Simulation summary

Y3NbO7 (C2221) by DFT (r2SCAN) (remark: signs depend on the cell's orientation) → r63 -1.14 pm/V, r41 0.80 pm/V, r52 -0.01 pm/V
Ba3Sb2P (P-62m) by HSE06 + spin-orbit coupling → undoped conductivity σ along lattice vector a divided by scattering time τ at room temperature 3.2e-06 ×10¹⁸ per Ω m s, undoped conductivity σ along lattice vector a divided by scattering time τ at 600 K 0.0034 ×10¹⁸ per Ω m s, undoped conductivity σ along lattice vector a divided by scattering time τ at 900 K 0.042 ×10¹⁸ per Ω m s, ratio of c-axis electrical conductivity to relaxation time at room temperature without doping 3.1e-05 ×10¹⁸ per Ω m s, ratio of c-axis electrical conductivity to relaxation time at 600 K without doping 0.041 ×10¹⁸ per Ω m s, ratio of c-axis electrical conductivity to relaxation time at 900 K without doping 0.60 ×10¹⁸ per Ω m s
Ag6RhF12 (R-3) by DFT (r2SCAN) (remark: without LO-TO splitting) → maximum zone-center phonon frequency (no LO-TO splitting) 518 cm-1
Cu2Al2Te3Se (C2), p-type conduction by HSE06 + spin-orbit coupling → maximum S²σ/τ at room temperature 6.0 ×10¹⁰ W/(m K² s), maximum S²σ/τ at 600 K 23 ×10¹⁰ W/(m K² s), maximum S²σ/τ at 900 K 43 ×10¹⁰ W/(m K² s)
CsSmSiS4 (P2_12_12_1) by r²SCAN and r²SCAN+rVV10 → high-frequency dielectric constant 4.34, ionic permittivity 4.55, refractive index 2.08, Δn 0.212, below-bandgap Fresnel reflectance 0.123, electronic polarizability 23.7 Å³ per formula unit
SrGeS3 (C2/m) by r²SCAN+rVV10 and r²SCAN → hole Fröhlich parameter αh 2.37, binding energy of the hole polaron 68 meV, m* (hole polaron) 1.5 m0, ⟨ħω_LO⟩ 28 meV
Ba4La2Cu6O13 (Fmmm) by r²SCAN and HSE06 → wavenumber ν̃ of the most intense IR line 334 cm-1, intensity of the strongest IR band 2629 km/mol, total intensity of the IR-active modes 16480 km/mol, maximum polar LO phonon wavenumber 676 cm-1
Ba5LaO6 (C2/m) by DFT (r2SCAN) → Δa/a (%) per 1% ΔV/V 0.32, percent change in lattice parameter b per 1% change in volume 0.35, per cent change in c-axis length for a unit-cell volume change of 1 per cent 0.33
germanium difluoride (P2_12_12_1), conduction electrons by HSE06 + spin-orbit coupling → absolute Seebeck coefficient S(T = 300 K) at doping level N = 1e+18 cm⁻³ -543 uV/K, absolute Seebeck coefficient S(T = 300 K) at doping level N = 1e+19 cm⁻³ -348 uV/K, absolute Seebeck coefficient S(T = 300 K) at doping level N = 1e+20 cm⁻³ -170 uV/K, absolute Seebeck coefficient S(T = 300 K) at doping level N = 1e+21 cm⁻³ -76 uV/K
Ca3InN3 (Cmcm), at 600 K by DFT (r2SCAN) → upper cut-off frequency enclosing 50% of the integrated spectral thermal conductivity κ(ω) 57 cm-1, upper cut-off frequency enclosing 90% of the integrated spectral thermal conductivity κ(ω) 233 cm-1
quadruple perovskite Cs4Bi2CdCl12 by r²SCAN+rVV10 → mean on-site force constant Φii of Cs 18 N/m, mean on-site force constant Φii of Bi 164 N/m, mean on-site force constant Φii of Cd 101 N/m, mean on-site force constant Φii of Cl 50 N/m
La2Cu(SeO3)4 (P2_1/c) by DFT (r2SCAN) → energy above the ground-state hull 0.0 meV/atom, cohesive energy of the solid 4.68 eV per atom, crystal density 4.71 g/cm³
Ba3SiO5 (I4/mcm), electrons by HSE06 + spin-orbit coupling → absolute Seebeck coefficient S(T = 300 K) at doping level N = 1e+18 cm⁻³ -652 uV/K, absolute Seebeck coefficient S(T = 300 K) at doping level N = 1e+19 cm⁻³ -455 uV/K, absolute Seebeck coefficient S(T = 300 K) at doping level N = 1e+20 cm⁻³ -265 uV/K, absolute Seebeck coefficient S(T = 300 K) at doping level N = 1e+21 cm⁻³ -95 uV/K
SrVTeO6 (P312) by DFT (r2SCAN) → mean on-site force constant Φii of Sr 88 N/m, mean on-site force constant Φii of V 381 N/m, mean on-site force constant Φii of Te 706 N/m, mean on-site force constant Φii of O 222 N/m
C8H14O12Sr2 (P2_1/c) by r²SCAN+rVV10 → phonon free energy at 50 K 189 meV/atom, phonon free energy at 100 K 188 meV/atom, phonon free energy at 200 K 181 meV/atom, phonon free energy at 298 K 171 meV/atom, phonon free energy at 600 K 114 meV/atom, phonon free energy at 1000 K 0.0 meV/atom
C54-titanium disilicide, at 600 K by DFT (r2SCAN) (remark: metallic, and in good metals electrons carry most of the heat; by r2SCAN, their part is 66 W/(m K) at 300 K; the lattice part leaves out scattering by electrons, so may be too high) → κph ∥ a 13 W/(m·K), κ_lat (b axis) 11 W/(m·K), κL,c 18 W/(m·K)